{"formula": "Na–Hg pair (neutral atoms, isolated)", "case": "lowest-lying electronic state obtained", "xc": "scalar-relativistic r²SCAN", "splitting between the two lowest-energy electron configurations found (R = 0.9 Å) [eV]": 0.64, "splitting between the two lowest-energy electron configurations found (R = 1 Å) [eV]": 0.68, "splitting between the two lowest-energy electron configurations found (R = 1.1 Å) [eV]": 0.08, "splitting between the two lowest-energy electron configurations found (R = 1.2 Å) [eV]": 0.22, "splitting between the two lowest-energy electron configurations found (R = 1.3 Å) [eV]": 0.04, "splitting between the two lowest-energy electron configurations found (R = 1.4 Å) [eV]": 0.07}
{"formula": "Rh–Ir pair (neutral atoms, isolated)", "case": "lowest-lying electronic state obtained", "xc": "scalar-relativistic r²SCAN", "splitting between the two lowest-energy electron configurations found (R = 1.5 Å) [eV]": 0.49, "splitting between the two lowest-energy electron configurations found (R = 1.6 Å) [eV]": 0.30, "splitting between the two lowest-energy electron configurations found (R = 1.8 Å) [eV]": 0.15, "splitting between the two lowest-energy electron configurations found (R = 2 Å) [eV]": 0.20, "splitting between the two lowest-energy electron configurations found (R = 2.2 Å) [eV]": 0.39}
{"formula": "an isolated pair of neutral Na and Nb atoms", "case": "lowest electronic state found", "xc": "scalar-relativistic r²SCAN", "splitting between the two lowest-energy electron configurations found (R = 2.4 Å) [eV]": 0.03, "splitting between the two lowest-energy electron configurations found (R = 2.6 Å) [eV]": 0.07}
{"formula": "P–Co pair (neutral atoms, isolated)", "case": "lowest-lying electronic state obtained", "xc": "scalar-relativistic r²SCAN", "splitting between the two lowest-energy electron configurations found (R = 0.35 Å) [eV]": 0.09, "splitting between the two lowest-energy electron configurations found (R = 0.5 Å) [eV]": 0.65, "splitting between the two lowest-energy electron configurations found (R = 0.6 Å) [eV]": 0.65, "splitting between the two lowest-energy electron configurations found (R = 0.7 Å) [eV]": 0.31, "splitting between the two lowest-energy electron configurations found (R = 1 Å) [eV]": 0.61, "splitting between the two lowest-energy electron configurations found (R = 1.1 Å) [eV]": 0.20}
{"formula": "In–Ta pair (neutral atoms, isolated)", "case": "lowest-lying electronic state obtained", "xc": "scalar-relativistic r²SCAN", "splitting between the two lowest-energy electron configurations found (R = 2.6 Å) [eV]": 0.10}
{"formula": "Sr–Hf pair (neutral atoms, isolated)", "case": "lowest-lying electronic state obtained", "xc": "scalar-relativistic r²SCAN", "splitting between the two lowest-energy electron configurations found (R = 0.45 Å) [eV]": 0.69, "splitting between the two lowest-energy electron configurations found (R = 0.5 Å) [eV]": 0.90, "splitting between the two lowest-energy electron configurations found (R = 0.6 Å) [eV]": 0.91, "splitting between the two lowest-energy electron configurations found (R = 0.7 Å) [eV]": 0.86, "splitting between the two lowest-energy electron configurations found (R = 0.8 Å) [eV]": 0.81, "splitting between the two lowest-energy electron configurations found (R = 0.9 Å) [eV]": 0.72}
{"formula": "an isolated pair of neutral Ba and W atoms", "case": "lowest electronic state found", "xc": "scalar-relativistic r²SCAN", "splitting between the two lowest-energy electron configurations found (R = 1.5 Å) [eV]": 0.03, "splitting between the two lowest-energy electron configurations found (R = 1.6 Å) [eV]": 0.45, "splitting between the two lowest-energy electron configurations found (R = 1.8 Å) [eV]": 0.66, "splitting between the two lowest-energy electron configurations found (R = 2 Å) [eV]": 0.40, "splitting between the two lowest-energy electron configurations found (R = 2.2 Å) [eV]": 0.17, "splitting between the two lowest-energy electron configurations found (R = 2.4 Å) [eV]": 0.27}
{"formula": "In–Cs pair (neutral atoms, isolated)", "case": "lowest-lying electronic state obtained", "xc": "scalar-relativistic r²SCAN", "splitting between the two lowest-energy electron configurations found (R = 2.6 Å) [eV]": 0.88, "splitting between the two lowest-energy electron configurations found (R = 2.8 Å) [eV]": 0.56, "splitting between the two lowest-energy electron configurations found (R = 3 Å) [eV]": 0.28}
{"formula": "Ca–Zr pair (neutral atoms, isolated)", "case": "lowest-lying electronic state obtained", "xc": "scalar-relativistic r²SCAN", "splitting between the two lowest-energy electron configurations found (R = 1.3 Å) [eV]": 0.84, "splitting between the two lowest-energy electron configurations found (R = 1.4 Å) [eV]": 0.80, "splitting between the two lowest-energy electron configurations found (R = 1.5 Å) [eV]": 0.60, "splitting between the two lowest-energy electron configurations found (R = 1.6 Å) [eV]": 0.44, "splitting between the two lowest-energy electron configurations found (R = 1.8 Å) [eV]": 0.16, "splitting between the two lowest-energy electron configurations found (R = 2 Å) [eV]": 0.25}
{"formula": "Zn–Ag pair (neutral atoms, isolated)", "case": "lowest-lying electronic state obtained", "xc": "scalar-relativistic r²SCAN", "splitting between the two lowest-energy electron configurations found (R = 0.35 Å) [eV]": 0.42, "splitting between the two lowest-energy electron configurations found (R = 0.4 Å) [eV]": 0.34, "splitting between the two lowest-energy electron configurations found (R = 0.45 Å) [eV]": 0.85, "splitting between the two lowest-energy electron configurations found (R = 0.5 Å) [eV]": 0.16, "splitting between the two lowest-energy electron configurations found (R = 0.7 Å) [eV]": 0.87, "splitting between the two lowest-energy electron configurations found (R = 0.8 Å) [eV]": 0.09}
{"formula": "an isolated pair of neutral N and Rh atoms", "case": "lowest electronic state found", "xc": "scalar-relativistic r²SCAN", "splitting between the two lowest-energy electron configurations found (R = 0.2 Å) [eV]": 0.64, "splitting between the two lowest-energy electron configurations found (R = 0.25 Å) [eV]": 0.64, "splitting between the two lowest-energy electron configurations found (R = 0.3 Å) [eV]": 0.37, "splitting between the two lowest-energy electron configurations found (R = 0.35 Å) [eV]": 0.03, "splitting between the two lowest-energy electron configurations found (R = 0.4 Å) [eV]": 0.27, "splitting between the two lowest-energy electron configurations found (R = 0.45 Å) [eV]": 0.31}
{"formula": "Sc–Pb pair (neutral atoms, isolated)", "case": "lowest-lying electronic state obtained", "xc": "scalar-relativistic r²SCAN", "splitting between the two lowest-energy electron configurations found (R = 0.35 Å) [eV]": 0.85, "splitting between the two lowest-energy electron configurations found (R = 0.4 Å) [eV]": 0.42, "splitting between the two lowest-energy electron configurations found (R = 0.45 Å) [eV]": 0.04, "splitting between the two lowest-energy electron configurations found (R = 0.5 Å) [eV]": 0.02, "splitting between the two lowest-energy electron configurations found (R = 0.6 Å) [eV]": 0.58, "splitting between the two lowest-energy electron configurations found (R = 0.7 Å) [eV]": 0.43}
{"formula": "Nb–Hf pair (neutral atoms, isolated)", "case": "lowest-lying electronic state obtained", "xc": "scalar-relativistic r²SCAN", "splitting between the two lowest-energy electron configurations found (R = 0.35 Å) [eV]": 0.10, "splitting between the two lowest-energy electron configurations found (R = 0.4 Å) [eV]": 0.74, "splitting between the two lowest-energy electron configurations found (R = 0.9 Å) [eV]": 0.40, "splitting between the two lowest-energy electron configurations found (R = 1.2 Å) [eV]": 0.35, "splitting between the two lowest-energy electron configurations found (R = 1.3 Å) [eV]": 0.47, "splitting between the two lowest-energy electron configurations found (R = 1.5 Å) [eV]": 0.84}
{"formula": "O–As pair (neutral atoms, isolated)", "case": "lowest-lying electronic state obtained", "xc": "scalar-relativistic r²SCAN", "splitting between the two lowest-energy electron configurations found (R = 0.45 Å) [eV]": 0.47, "splitting between the two lowest-energy electron configurations found (R = 0.6 Å) [eV]": 0.17, "splitting between the two lowest-energy electron configurations found (R = 0.8 Å) [eV]": 0.81}
{"formula": "an isolated pair of neutral B and Zr atoms", "case": "lowest electronic state found", "xc": "scalar-relativistic r²SCAN", "splitting between the two lowest-energy electron configurations found (R = 0.3 Å) [eV]": 1, "splitting between the two lowest-energy electron configurations found (R = 0.35 Å) [eV]": 0.25, "splitting between the two lowest-energy electron configurations found (R = 0.4 Å) [eV]": 0.49, "splitting between the two lowest-energy electron configurations found (R = 0.7 Å) [eV]": 0.83, "splitting between the two lowest-energy electron configurations found (R = 0.8 Å) [eV]": 0.59, "splitting between the two lowest-energy electron configurations found (R = 0.9 Å) [eV]": 0.44}
{"formula": "Mg–Cd pair (neutral atoms, isolated)", "case": "lowest-lying electronic state obtained", "xc": "scalar-relativistic r²SCAN", "splitting between the two lowest-energy electron configurations found (R = 0.35 Å) [eV]": 0.48, "splitting between the two lowest-energy electron configurations found (R = 0.4 Å) [eV]": 0.66, "splitting between the two lowest-energy electron configurations found (R = 0.45 Å) [eV]": 0.30, "splitting between the two lowest-energy electron configurations found (R = 0.7 Å) [eV]": 0.47, "splitting between the two lowest-energy electron configurations found (R = 0.8 Å) [eV]": 0.41, "splitting between the two lowest-energy electron configurations found (R = 1 Å) [eV]": 0.56}
{"formula": "Lu–Tl pair (neutral atoms, isolated)", "case": "lowest-lying electronic state obtained", "xc": "scalar-relativistic r²SCAN", "splitting between the two lowest-energy electron configurations found (R = 0.45 Å) [eV]": 0.12, "splitting between the two lowest-energy electron configurations found (R = 0.5 Å) [eV]": 0.87, "splitting between the two lowest-energy electron configurations found (R = 0.6 Å) [eV]": 0.33, "splitting between the two lowest-energy electron configurations found (R = 0.7 Å) [eV]": 0.14, "splitting between the two lowest-energy electron configurations found (R = 0.8 Å) [eV]": 0.03, "splitting between the two lowest-energy electron configurations found (R = 0.9 Å) [eV]": 0.03}
{"formula": "Mn–Se pair (neutral atoms, isolated)", "case": "lowest-lying electronic state obtained", "xc": "scalar-relativistic r²SCAN", "splitting between the two lowest-energy electron configurations found (R = 0.25 Å) [eV]": 0.51, "splitting between the two lowest-energy electron configurations found (R = 0.3 Å) [eV]": 0.97, "splitting between the two lowest-energy electron configurations found (R = 0.35 Å) [eV]": 0.02, "splitting between the two lowest-energy electron configurations found (R = 0.4 Å) [eV]": 0.78, "splitting between the two lowest-energy electron configurations found (R = 0.45 Å) [eV]": 0.34, "splitting between the two lowest-energy electron configurations found (R = 0.5 Å) [eV]": 0.10}
{"formula": "an isolated pair of neutral Na and Ca atoms", "case": "lowest electronic state found", "xc": "scalar-relativistic r²SCAN", "splitting between the two lowest-energy electron configurations found (R = 0.4 Å) [eV]": 0.51, "splitting between the two lowest-energy electron configurations found (R = 0.5 Å) [eV]": 1, "splitting between the two lowest-energy electron configurations found (R = 0.6 Å) [eV]": 0.80, "splitting between the two lowest-energy electron configurations found (R = 0.7 Å) [eV]": 0.16, "splitting between the two lowest-energy electron configurations found (R = 0.8 Å) [eV]": 0.51, "splitting between the two lowest-energy electron configurations found (R = 0.9 Å) [eV]": 0.71}
{"formula": "an isolated pair of neutral Rb and Sr atoms", "case": "lowest electronic state found", "xc": "scalar-relativistic r²SCAN", "splitting between the two lowest-energy electron configurations found (R = 0.3 Å) [eV]": 0.29, "splitting between the two lowest-energy electron configurations found (R = 0.45 Å) [eV]": 0.55, "splitting between the two lowest-energy electron configurations found (R = 0.5 Å) [eV]": 0.13, "splitting between the two lowest-energy electron configurations found (R = 0.6 Å) [eV]": 0.85, "splitting between the two lowest-energy electron configurations found (R = 0.8 Å) [eV]": 0.93, "splitting between the two lowest-energy electron configurations found (R = 0.9 Å) [eV]": 0.83}
{"formula": "Ca–Ag pair (neutral atoms, isolated)", "case": "lowest-lying electronic state obtained", "xc": "scalar-relativistic r²SCAN", "splitting between the two lowest-energy electron configurations found (R = 1.5 Å) [eV]": 0.01, "splitting between the two lowest-energy electron configurations found (R = 1.6 Å) [eV]": 0.18, "splitting between the two lowest-energy electron configurations found (R = 1.8 Å) [eV]": 0.50, "splitting between the two lowest-energy electron configurations found (R = 2 Å) [eV]": 0.76}
{"formula": "Ti–La pair (neutral atoms, isolated)", "case": "lowest-lying electronic state obtained", "xc": "scalar-relativistic r²SCAN", "splitting between the two lowest-energy electron configurations found (R = 1.5 Å) [eV]": 0.23, "splitting between the two lowest-energy electron configurations found (R = 1.6 Å) [eV]": 0.01, "splitting between the two lowest-energy electron configurations found (R = 1.8 Å) [eV]": 0.34, "splitting between the two lowest-energy electron configurations found (R = 2.2 Å) [eV]": 0.04}
{"formula": "O–Lu pair (neutral atoms, isolated)", "case": "lowest-lying electronic state obtained", "xc": "scalar-relativistic r²SCAN", "splitting between the two lowest-energy electron configurations found (R = 0.2 Å) [eV]": 0.32, "splitting between the two lowest-energy electron configurations found (R = 0.4 Å) [eV]": 0.27, "splitting between the two lowest-energy electron configurations found (R = 0.6 Å) [eV]": 0.22, "splitting between the two lowest-energy electron configurations found (R = 0.7 Å) [eV]": 0.46, "splitting between the two lowest-energy electron configurations found (R = 0.8 Å) [eV]": 0.46, "splitting between the two lowest-energy electron configurations found (R = 0.9 Å) [eV]": 0.54}
{"formula": "Xe–Ba pair (neutral atoms, isolated)", "case": "lowest-lying electronic state obtained", "xc": "scalar-relativistic r²SCAN", "splitting between the two lowest-energy electron configurations found (R = 0.6 Å) [eV]": 0.11, "splitting between the two lowest-energy electron configurations found (R = 0.8 Å) [eV]": 0.23, "splitting between the two lowest-energy electron configurations found (R = 0.9 Å) [eV]": 0.32, "splitting between the two lowest-energy electron configurations found (R = 1 Å) [eV]": 0.76, "splitting between the two lowest-energy electron configurations found (R = 1.1 Å) [eV]": 0.15, "splitting between the two lowest-energy electron configurations found (R = 1.2 Å) [eV]": 0.39}